Computed values

ZrO2:Sr (Pca2₁, 3.12% cation-site substitution, 1.56% of O sites vacant for charge balance), (111) epitaxial film, biaxial strain of -3%, alloy modelled by one Zr31SrO63 SQS, spatially uniform switching by oxygen transit through the metal planes, via Pbcm / GGA-PBEsol (remark: not checked against measurements) / switching barrier: 105.9 meV per formula unit / energy of the reversed state relative to the start, with the dopants left in place: -2.3 meV per formula unit / spontaneous polarization (half the charge switched along c): 62.3 μC/cm²
reaction 31/2 [NiCl2]2(g) + 55/4 SiH4(g) → Ni31Si12(s) + 7/4 SiCl4(g) + 55 HCl(g) / optB88-vdW//rev-vdW-DF2 (remark: this method missed its lab check, putting depositions too far uphill) / electronic reaction energy: -49.21 eV / reaction free energy with each gas at 1 bar (200 °C): -60.73 eV / reaction free energy with each gas at 1 bar (300 °C): -63.02 eV / reaction free energy with each gas at 1 bar (400 °C): -65.36 eV
P-4m2 phase of Si3Ge with indium substituted for 0.694% of its silicon atoms (2.5×10²⁰ dopants per cm³), ordered alloy, periodic array of neutral dopants, site beside 2 Si and 2 Ge, at the undoped r2SCAN lattice, site symmetry mm2, no spin-orbit coupling / r²SCAN (remark: not checked against measurements; another form is close in energy, and other methods may prefer it) / Fermi level below the valence band edge (undoped host with as many holes in rigid bands): 0.147 eV / density of states at the Fermi level (undoped host with as many holes in rigid bands): 2.9e+21 per eV per cm³
the aqueous cleavage of the Si-O bond of Si(OSiH3)(OH)F-OSiH3 (a cluster model of SiO2) by water (helped by H3PO4), 3 further explicit waters, etchant at 1 mol/L, associative path / ωB97M-V/SMD//B3LYP-D4 (remark: this method missed its lab check) / gas-phase electronic part of the Gibbs energy barrier at 25 °C: -55.0 kJ/mol / continuum solvation part of the Gibbs energy barrier at 25 °C: 43.7 kJ/mol / zero-point part of the Gibbs energy barrier at 25 °C: 13.1 kJ/mol / thermal enthalpy part of the Gibbs energy barrier at 25 °C: -4.4 kJ/mol / entropic (-TΔS) part of the Gibbs energy barrier at 25 °C: 67.1 kJ/mol
(2×1) reconstruction of clean Si(001), band of the Ge-P stretch of PH2 bonded to Ge (one mode per cell) at the reacting site after the step PH3(g) → PH2* + H* (at the two atoms of one dimer (bare Ge and bare Ge)), 2.4 nm² supercell / r2SCAN+rVV10 (remark: not checked against measurements; this method's intensities are noisy on Si and Ge, and weak ones by twofold or more; the product may have lower forms) / infrared intensity (per cell, field normal to the surface): 0.9 km/mol
BaGa4 [I4/mmm, No. 139], structure optimized with r2SCAN / LAK / ballistic conductance per area (across the (001) plane): 0.255 ×10¹⁵ S/m² / ballistic conductance per area (across the (100) plane): 0.415 ×10¹⁵ S/m² / ballistic conductance per area (across the (110) plane): 0.364 ×10¹⁵ S/m² / ballistic conductance per area (across the (101) plane): 0.399 ×10¹⁵ S/m² / ballistic conductance per area (across the (111) plane): 0.360 ×10¹⁵ S/m²
molybdenum monophosphide [P-6m2, No. 187], freestanding (10-10) thin film (t = 0.84 nm), [0001] transport at 300 K, asymmetrically terminated film of 6 atomic planes, P-terminated top side decorated with ordered H adatoms at an areal density of 9.7 nm⁻² / PBEsol on rescaled r2SCAN geometries (remark: not checked against measurements) / ballistic conductance per width (Fermi level shifted by -0.2 eV): 6.96 G₀/nm / ballistic conductance per width (Fermi level shifted by -0.1 eV): 8.11 G₀/nm / ballistic conductance per width (Fermi level shifted by +0.1 eV): 7.29 G₀/nm / ballistic conductance per width (Fermi level shifted by +0.2 eV): 6.12 G₀/nm
OH-terminated amorphous SiO2 (4.1 OH nm⁻²), MoO2Cl2 adsorbed on a full inhibitor layer of 1,2,4-triazole (bound by triazole + OH* → C2H2N3* + H2O; 3.4 per nm²), 1.45 nm² surface unit cell / rev-vdW-DF2//r2SCAN+rVV10 (remark: not checked against measurements; one patch of a glass that a learned potential made; the slab has a lower form) / molecular adsorption energy (negative if bound): -0.96 eV
transformation of SiF3(OS(O)2(OH)) into H2SO4 and SiF3(OH) by reaction with H2O under aqueous conditions, un-ionized molecules at 1 M in pure water, without explicit solvation / DLPNO-CCSD(T)/CBS//B3LYP-D4 plus ωB97M-V/SMD solvation (remark: checked against only a few measurements) / Gibbs energy of reaction at 25 °C: -48.2 kJ/mol
CuAu-ordered GaAlAs2 [P-4m2], interstitial Ru, an ordered alloy / r2SCAN with HSE06 band edges (remark: a lower state may be missing; a charge may not be stable) / lowest stable charge: -2 e
non-crystalline In-Zn oxide of metal composition In:Zn = 1:3, O atom (neighbours Zn at 1.87 Å (which has 3 O), Zn at 2.00 Å (5 O), Zn at 2.01 Å (4 O), In at 2.26 Å (6 O); 3.16 Å from the defect) at an O vacancy (charge 0; the missing O was bonded to 1 In and 3 Zn; nearest metals Zn at 1.7 Å, Zn at 1.8 Å, In at 2.0 Å, Zn at 2.4 Å and In at 3.3 Å) / r2SCAN ΔSCF (remark: not checked against measurements; a learned potential made the glass) / core-level O 1s binding-energy shift (relative to its element's mean in the defect-free film): 0.06 eV
isolated GaN(0001) slab of 4 cation planes built from the P6_3mc wurtzite phase, 2 by 2 cell, the positive face taking up 3 F⁻ and the negative face the same number of H⁺ for every 35 Å² / r2SCAN+rVV10 (remark: the same calculation in HSE06 missed its lab check; sensitive to the arrangement of H; the k-mesh can miss a band edge) / ionisation energy (from the bulk band edge, polarization's positive face): 7.56 eV / ionisation energy (from the bulk band edge, polarization's negative face): 4.35 eV
2H-tungsten(IV) selenide, Sn incorporated on the Se sublattice (Sn_Se) / HSE06 (remark: a charge may not be stable) / transition level above valence band (+1/0): 0.03 eV / transition level below conduction band (+1/0): 1.48 eV
Os [P63/mmc], free-standing 0.69 nm thick (11-20) film, 5 atomic layers / r²SCAN (remark: not checked against measurements) / excess energy over the bulk crystal (0 K): 1.091 eV/atom / excess energy per nominal surface area (0 K): 4.26 J/m²
m-hafnium(IV) oxide, Fe incorporated on the Hf sublattice (Fe_Hf), charge -2, spin 2, about C1 symmetry, nucleus: O with 3 Hf at 2.11 to 2.19 Å and 1 Fe at 2.23 Å, 2.23 Å from the atom with the most spin, mean of 2 alike / HSE06 / principal ¹⁷O hyperfine value (smallest in size): -5.57 MHz / principal ¹⁷O hyperfine value (middle in size): -6.06 MHz / principal ¹⁷O hyperfine value (largest in size): -9.87 MHz / core-polarization part of the isotropic ¹⁷O hyperfine coupling: 0.60 MHz
clean (0001) facet of Ru, reaction AlH3(NMe3) → AlH2(NMe3)* + H* (AlH3(NMe3) = trihydrido(trimethylamine)aluminium) at a full inhibitor layer of aniline (bound by aniline → C6H6N* + ½ H2; 1.9 per nm²), 1.57 nm² surface unit cell / r2SCAN+rVV10 (remark: not checked against measurements) / transition-state energy (relative to the separated reactants): -3.59 eV / activation barrier (from the adsorbed state): 0.19 eV / shift of the transition-state energy by the inhibitor (inhibited less uninhibited surface, each at its best site): 0.99 eV
loss of H⁻ on electron attachment to an isolated CF3CH=CHCF3 molecule to leave neutral CF3CHCCF3, parent molecule: (E)-1,1,1,4,4,4-hexafluoro-2-butene / B2GP-PLYP-D3(BJ)//ωB97X-D3(BJ) (remark: not checked against measurements) / thermochemical threshold energy at 0 K: 4.36 eV
gas-phase dissociation TiCl(OMe)2 → Ti(OMe)2 + Cl / PBE0-D3(BJ)//ωB97X-D3(BJ) (remark: not checked against measurements) / bond dissociation energy at 0 K: 4.87 eV
bare W(110) versus amorphous Si3N4 with 4.3 NH2 and 4.3 NH per nm², initial uptake of MoCl5 after the inhibitor thiophene (100 Pa; a full layer wherever it stays), precursor at 10 Pa / transition-state theory on r2SCAN+rVV10 (no better than guessing on published processes) (remark: this method missed its lab check on sticking probabilities; first steps on ideal surfaces, not a film's selectivity; one patch of a glass that a learned potential made; the limits are for a further step that takes 1 s or no time; the slab has a lower form; this approach missed its lab check on selectivity; uptake on Si3N4 may be too high; uptake on W(110) is rough) / lower limit of log10 of the uptake rate on W(110) over that on Si3N4 (400 °C): -3.3 / lower limit of log10 of the uptake rate on W(110) over that on Si3N4 (550 °C): -5.4 / upper limit of log10 of the uptake rate on W(110) over that on Si3N4 (400 °C): 0.1 / upper limit of log10 of the uptake rate on W(110) over that on Si3N4 (550 °C): 0.5
rhodium monosilicide(111) surface [Pnma, No. 62], outer planes as cut: Rh/Si/Rh/Si at depths of 0.0/0.8/1.0/1.1 Å, axes: 5.6 × 3.1 × 6.4 Å / optB88-vdW//rev-vdW-DF2 (remark: not checked against measurements) / surface energy: 1.89 J/m²
amorphous Al2O3 with 7.2 OH per nm², band of the bend of OH bonded to Al (one mode per cell) at the reacting site before the step O-H* + SiMe3(NMe2) → O-SiMe3* + HNMe2, 1.1 nm² cell / r2SCAN+rVV10 (remark: such values missed their lab check in r2SCAN+rVV10; one small patch, and a learned potential made the glass) / harmonic wavenumber: 674 cm-1 / harmonic wavenumber with D in place of H: 562 cm-1
gaseous CuCp(C2H4) / PBE0-D3(BJ) / dipole moment: 2.05 D / HOMO energy: -5.83 eV / computed HOMO-LUMO gap: 5.08 eV / zero-point energy: 359.5 kJ/mol / standard entropy at 298 K: 388 J/(mol K) / harmonic wavenumber of the strongest infrared band: 790 cm-1
a free-standing (100) film of 8 cation layers cut from rock salt (Fm-3m) MgO, at -2% biaxial strain, bare / r2SCAN+rVV10 (remark: not checked against measurements; the k-mesh can miss a band edge) / ionisation energy (mean of both faces): 5.46 eV / electron affinity (mean of both faces): 1.11 eV / computed band gap (counting any surface states): 4.35 eV
gaseous WH5, name: tungsten pentahydride / CCSD(T)//ωB97X-D3(BJ) (remark: not checked against measurements) / vertical ionization energy: 8.72 eV / adiabatic ionization energy (the cation is rearranged): 8.54 eV / vertical electron affinity: 0.96 eV / adiabatic electron affinity: 1.41 eV / anion vertical detachment energy: 2.65 eV